AgAu in Pmma
functional: r²SCAN
resistivity times mean free path along worst axis: 10.6 ×10⁻¹⁶ Ω m²

hcp gold
functional: r²SCAN
resistivity times mean free path along worst axis: 8.98 ×10⁻¹⁶ Ω m²

SrAu4 in C2/m
functional: r²SCAN
resistivity times mean free path along worst axis: 18.9 ×10⁻¹⁶ Ω m²

Th2Co17 in R-3m, rhombohedral
functional: r²SCAN
resistivity times mean free path along worst axis: 18.1 ×10⁻¹⁶ Ω m²
spin polarisation of current: 74 %

Ti4AlAsN2 in P-6m2
functional: r²SCAN
resistivity times mean free path along worst axis: 25.6 ×10⁻¹⁶ Ω m²

La2Ni4Zn5 in Fmmm, orthorhombic
functional: r²SCAN
resistivity times mean free path along worst axis: 21.2 ×10⁻¹⁶ Ω m²

Y5PtAu2 in Pbam
functional: r²SCAN
resistivity times mean free path along worst axis: 45.0 ×10⁻¹⁶ Ω m²

Y2Rh2Cu in C2/c, monoclinic
functional: r²SCAN
resistivity times mean free path along worst axis: 22.7 ×10⁻¹⁶ Ω m²

Ca3ScSn12 in P4/mmm, tetragonal
functional: r²SCAN
resistivity times mean free path along worst axis: 21.3 ×10⁻¹⁶ Ω m²

Ce3Os in Pnma, orthorhombic
functional: r²SCAN
resistivity times mean free path along worst axis: 33.3 ×10⁻¹⁶ Ω m²
spin polarisation of current: -45 %

ordered Sr0.5Ca0.5 in Pmma, orthorhombic
functional: r²SCAN
resistivity times mean free path along worst axis: 110 ×10⁻¹⁶ Ω m²
spin polarisation of current: 82 %

PdAl6 in Cmcm, orthorhombic
functional: r²SCAN
resistivity times mean free path along worst axis: 14.4 ×10⁻¹⁶ Ω m²

LaEuPd4Si4 in P4/mmm, tetragonal
functional: r²SCAN
resistivity times mean free path along worst axis: 16.3 ×10⁻¹⁶ Ω m²

Sc6Rh5Pd in Immm, orthorhombic
functional: r²SCAN
resistivity times mean free path along worst axis: 18.0 ×10⁻¹⁶ Ω m²

MnFe3Ga in P21/m
functional: r²SCAN
resistivity times mean free path along worst axis: 14.4 ×10⁻¹⁶ Ω m²
spin polarisation of current: 79 %

SrPt3 in R-3m, rhombohedral
functional: r²SCAN
resistivity times mean free path along worst axis: 36.8 ×10⁻¹⁶ Ω m²